Simulation summary

[rev-vdW-DF2//r²SCAN+rVV10] OH-covered m-HfO2(-111) with 2.3 nm⁻² on-top and 2.3 nm⁻² bridge-bonded OH, after one-for-one F-for-OH exchange of 3.1 OH nm⁻², reaction OH(surface) + 1/2 F2(g) → F(surface) + 1/2 O2(g) + 1/2 H2(g), cell area 1.31 nm² (remark: not checked against measurements): mean energy of reaction for building up this coverage from zero = -0.72 eV
[RPBE//r²SCAN+rVV10] Al(100) + 12.6 H/nm² (adsorbed on the bare surface), reaction 1/2 H2(g) → H(surface), cell area 1.27 nm² (remark: r2SCAN+rVV10 missed its lab check): mean energy of reaction for building up this coverage from zero = 0.14 eV, average ΔE of reaction over the coverage range from 9.4 per nm² to the present coverage = 0.12 eV
[rev-vdW-DF2//r²SCAN+rVV10] rearranged form of bare β-Si3N4(0001), after replacing 2 N by 3 O at 1.3 places per nm², reaction 2 N(surface) + 3 H2O(g) → 3 O(surface) + 2 NH3(g), 1.50 nm² cell (remark: not checked against measurements; a rebuilt layer, which a real surface needn't reach; its edge-sharing tetrahedra may be unusually reactive): mean energy of reaction for building up this coverage from zero = -4.71 eV, average ΔE of reaction over the coverage range from 0.7 per nm² to the present coverage = -5.07 eV
[rev-vdW-DF2//r²SCAN+rVV10] I/NiAl(110) with 1.1 I atoms nm⁻² adsorbed on the originally clean surface, reaction 1/2 I2(g) → I(surface), cell area 0.92 nm² (remark: r2SCAN+rVV10 missed its lab check): mean energy of reaction for building up this coverage from zero = -1.57 eV
[r²SCAN+rVV10] Cl/Si(100), coverage 5.1 Cl nm⁻², adsorbed on the clean p(2×2) buckled-dimer reconstruction, reaction HCl(g) → Cl(surface) + 1/2 H2(g), cell area 1.18 nm² (remark: this method missed its lab check on metals): mean energy of reaction for building up this coverage from zero = -1.88 eV
[HSE06//r²SCAN+rVV10] rearranged, fluorinated (110) surface of rutile TiO2 with terminal and bridging fluorine, after adsorbing 7.0 molecules of HF per square nanometer, reaction HF(g) → HF(surface, split or whole), cell area 1.15 nm² (remark: not checked against measurements; a rebuilt layer, which a real surface needn't reach; sensitive to the slab's thickness): mean energy of reaction for building up this coverage from zero = -0.77 eV, average ΔE of reaction over the coverage range from 5.2 per nm² to the present coverage = -0.51 eV
[r²SCAN+rVV10] S/RuAl(110) with 12.0 S atoms nm⁻² adsorbed on the originally clean surface, reaction S(g) → S(surface), cell area 1.00 nm² (remark: this method missed its lab check; a rebuilt layer, which a real surface needn't reach; r2SCAN+rVV10's magnetism here may be an artefact): mean energy of reaction for building up this coverage from zero = -4.75 eV
[HSE06//r²SCAN+rVV10] m-ZrO2(-111) with 4.5 bridging OH nm⁻², after Br substitution of 4.5 OH nm⁻², reaction OH(surface) + 1/2 Br2(g) → Br(surface) + 1/2 O2(g) + 1/2 H2(g), cell area 1.33 nm² (remark: not checked against measurements): mean energy of reaction for building up this coverage from zero = 1.71 eV
[HSE06//r²SCAN+rVV10] rearranged amorphous SiO2 surface with free OH at an adsorbed HF coverage of 0.7 nm⁻², reaction HF(g) → HF(surface, split or whole), cell area 1.45 nm² (remark: not checked against measurements; a rebuilt layer, which a real surface needn't reach; its edge-sharing tetrahedra may be unusually reactive; one patch of a glass that a learned potential made): mean energy of reaction for building up this coverage from zero = -2.07 eV
[r²SCAN+rVV10] (0001) surface of α-Al2O3 with 5.1 HCl per nm² adsorbed on the clean surface, reaction HCl(g) → HCl(surface, split or whole), cell area 1.37 nm² (remark: not checked against measurements): mean energy of reaction for building up this coverage from zero = -2.09 eV, average ΔE of reaction over the coverage range from 2.9 per nm² to the present coverage = -1.96 eV
[RPBE//r²SCAN+rVV10] Cu(110) + 1.4 H/nm² (adsorbed on the bare surface), reaction H(g) → H(surface), cell area 0.72 nm² (remark: r2SCAN+rVV10 missed its lab check): mean energy of reaction for building up this coverage from zero = -2.27 eV
[r²SCAN+rVV10] (100)-(2×1) Si0.5Ge0.5 with a single H on each dimer atom, after trading 0.8 H per nm² for F, reaction H(surface) + 1/2 F2(g) → F(surface) + 1/2 H2(g), cell area 1.23 nm² (remark: this method missed its lab check on metals; one random arrangement of the alloy): mean energy of reaction for building up this coverage from zero = -3.84 eV